DFT results

(010) TiSnO₃ surface (P2₁/m, no. 11), 5.6 Å thick film by r2SCAN+rVV10 -> surface energy 0.87 J/m²
(100) IrZrBa surface (P4/nmm, no. 129), 11.7 Å thick film by DFT-PBEsol -> surface energy 1.11 J/m²
(110) AlIrTcTa surface (F-43m, no. 216), 8.7 Å thick film by PET-OMat-S (machine-learned potential) -> surface energy 2.56 J/m²
(10-10) Rh₂RuZr₃ surface (P-3m1, no. 164), 11.9 Å thick film by hybrid DFT (HSE06) (remark: doubtful: it includes the strain energy of another functional's geometry) -> surface energy 1.74 J/m²
(100) RbFr₄Br₅ surface (Immm, no. 71), 10.2 Å thick film by hybrid DFT (HSE06) -> surface energy 0.16 J/m²
(100) SnRu₂Mg₂ surface (P4/mbm, no. 127), 9.9 Å thick film by hybrid DFT (HSE06) (remark: doubtful: it includes the strain energy of another functional's geometry) -> surface energy 1.51 J/m²
(010) Ag₂RaSiSe₄ surface (I222, no. 23), 10.9 Å thick film by DFT-PBEsol -> surface energy 0.27 J/m²
(100) Pd₃AsSe surface (C2/m, no. 12), 15.3 Å thick film by HSEsol (remark: doubtful: it includes the strain energy of another functional's geometry) -> surface energy 0.54 J/m²
(0001) NiCo₂Ta surface (R-3m, no. 166), 12.3 Å thick film by EAM (force field) -> surface energy 2.05 J/m²
(10-10) AgYSe₂ surface (P-3m1, no. 164), 13.9 Å thick film by hybrid DFT (HSE06) -> surface energy 0.55 J/m²
Ta2C (P-31m), (10-10) surface, 12.4 Å film by r2SCAN+SOC (remark: doubtful: it includes the strain energy of another functional's geometry) -> surface energy 3.53 J/m²
(101) In₂Pt surface (I4/mcm, no. 140), 10.6 Å thick film by hybrid DFT (HSE06) (remark: doubtful: it includes the strain energy of another functional's geometry) -> surface energy 0.82 J/m²
(11-20) BiLa₂Te surface (R-3m, no. 166), 6.9 Å thick film by DFT (r2SCAN) -> surface energy 0.87 J/m²
Cd2ZnSeTe2 (Cmc21), (100) surface, 6.6 Å film by DFT (r2SCAN) -> surface energy 0.30 J/m²
(110) InNb₅ surface (P4/mmm, no. 123), 9.6 Å thick film by hybrid DFT (HSE06) (remark: doubtful: it includes the strain energy of another functional's geometry) -> surface energy 2.13 J/m²
(010) IrY₂Si₂ surface (C2/m, no. 12), 6.3 Å thick film by DFT-PBEsol -> surface energy 1.90 J/m²
(010) Zr₂HfN surface (Immm, no. 71), 4.4 Å thick film by DFT (LDA) -> surface energy 2.04 J/m²
(11-20) CuYP surface (P-6m2, no. 187), 7.8 Å thick film by DFT (r2SCAN) -> surface energy 1.60 J/m²
AlN (P42/mnm), (110) surface, 9.4 Å film by DFT (r2SCAN) -> surface energy 2.60 J/m²
V2Pt3Zn (P4/mmm), (110) surface, 7.7 Å film by BLYP (remark: doubtful: it includes the strain energy of another functional's geometry) -> surface energy 1.73 J/m²
Hf4ZrC2N3 (C2/m), (110) surface, 9.1 Å film by r2SCAN+rVV10+SOC (remark: doubtful: it includes the strain energy of another functional's geometry) -> surface energy 3.58 J/m²
Ru4Rh3 (P63/m), (0001) surface, 8.5 Å film by DFT (r2SCAN) -> surface energy 2.60 J/m²
(110) CuMo surface (P4/mmm, no. 123), 5.4 Å thick film by MS1 -> surface energy 2.75 J/m²
CdSnO3 (P21/m), (010) surface, 9.8 Å film by SG4 (remark: doubtful: it includes the strain energy of another functional's geometry) -> surface energy 1.07 J/m²
(110) ZnAu₂Ni surface (P4mm, no. 99), 4.0 Å thick film by r2SCAN+rVV10 -> surface energy 1.49 J/m²
(110) SnPd₂Pt₂ surface (C2/m, no. 12), 10.2 Å thick film by DFT (LDA) (remark: doubtful: it includes the strain energy of another functional's geometry) -> surface energy 2.06 J/m²
(010) ordered Rb₀.₄Na₀.₆Br surface (C2/m, no. 12), 6.7 Å thick film by PET-OMat-S (machine-learned potential) -> surface energy 0.21 J/m²
Ga4AlAs4Sb (R3m), (11-20) surface, 8.1 Å film by DFT-PBEsol -> surface energy 0.63 J/m²
Ta2Al3 (Fdd2), (100) surface, 4.6 Å film by r2SCAN+SOC (remark: doubtful: it includes the strain energy of another functional's geometry) -> surface energy 1.82 J/m²
(101) Zn₄Pt₅Fe surface (P4/mmm, no. 123), 11.1 Å thick film by MACE-MPA-0 (machine-learned potential) -> surface energy 1.71 J/m²
WCr (Imma), (001) surface, 17.0 Å film by hybrid DFT (HSE06) (remark: doubtful: it includes the strain energy of another functional's geometry) -> surface energy 3.64 J/m²
(001) pyrite-type SnN₂ surface, 7.6 Å thick film by HSE12s (remark: doubtful: it includes the strain energy of another functional's geometry) -> surface energy 1.73 J/m²